Calculated properties

compound, functional, nearest surface Nb distance from adsorbate F [Å], C–H bond distance in the adsorbate [Å], C–F bond distance in the adsorbate [Å]
CH3F adspecies on the Si termination of NbSi2(10-12), rev-vdW-DF2, 2.66, 1.10, 1.42